{"compound": "barium silicide(010) slab", "space_group": "C2/m", "system": "8.3 Å thick film", "method": "DFT (PBEsol)", "mean distance to the closest neighbouring atom [Å]": 2.642, "height difference between the highest and lowest nuclei in the film [Å]": 6.657, "minimum nearest-neighbour distance [Å]": 2.328}
{"compound": "Mn2FeCo", "system": "(11-20) surface slab, thickness ≈ 7 Å", "method": "DFT (PBEsol)", "remark": "doubtful", "work function φ [eV]": 4.14}
{"compound": "Rh2In2Sn", "system": "(10-10) surface slab, ≈8-Å-thick layer with the outermost In substituted by Ga, indices in the ordered crystal's lattice basis", "method": "SOGGA", "work function φ [eV]": 4.53}
{"compound": "C15 TaV2", "space_group": "Fd-3m", "system": "substitutional Li impurity at the vanadium site, 1 in every 16 substituted", "method": "r2SCAN meta-GGA", "substitution energy [eV]": 1.91}
{"compound": "Sr3Sc2O5Te", "space_group": "P4/mmm", "system": "substitutional P impurity at the O site (4-fold site), doped with 5% phosphorus", "method": "HSE06 hybrid DFT", "calculated largest Eg near the Fermi energy [eV]": 2.187, "calculated gap between the highest occupied and lowest unoccupied levels [eV]": 0.714, "total magnetic moment per cell [μ_B]": 1, "highest spin magnetic moment among all atomic sites [μ_B]": 0.463}
{"compound": "NiPtBi2O8", "space_group": "P2/m", "method": "r2SCAN+rVV10", "D(E) averaged from about 0.4 eV below to about 0.4 eV above EF [states/eV per atom]": 0.161, "near-EF spin polarization [%]": -4.36, "highest spin magnetic moment among all atomic sites [μ_B]": 1.574}
{"compound": "NaCrSe2", "space_group": "P-3m1", "system": "neutral missing Se atom, 36-atom host supercell", "method": "TASK", "total magnetic moment per cell [μ_B]": 29.01, "highest spin magnetic moment among all atomic sites [μ_B]": 3.780}
{"compound": "BaRu2O6(100) slab", "space_group": "Pbam", "system": "12.0 Å thick film", "method": "r2SCAN+D3(BJ)-ATM", "work function φ [eV]": 4.72}
{"compound": "GaAlTe3", "space_group": "Cc", "system": "(010) surface, 6.3 Å film", "method": "r2SCAN meta-GGA", "calculated Eg [eV]": 0.90}
{"compound": "Hf2Nb3TiC6(100) slab", "space_group": "C2/m", "system": "4.8 Å thick film", "method": "HSE06 hybrid DFT", "remark": "doubtful: it includes the strain energy of another functional's geometry", "surface energy γ [J m⁻²]": 3.81}
{"compound": "ferroelectric LiNbO3", "space_group": "R3c", "system": "Ru substituting for Li, 25% Ru", "method": "HSE06 hybrid DFT", "remark": "doubtful", "calculated largest Eg near the Fermi energy [eV]": 2.216, "experimental value": "undoped LiNbO3 (R3c): band gap = 4.0 eV (approximate)"}
{"compound": "CuPdAu7", "space_group": "P312", "method": "DFT-LDA", "remark": "doubtful: it includes the strain energy of another functional's geometry", "formation energy per atom [eV atom⁻¹]": 0.00}